Computed values

Calculations on Co3PdNi2 (P4/mmm) with r²SCAN yield a magnetic moment per atom of 1.26 μB/atom.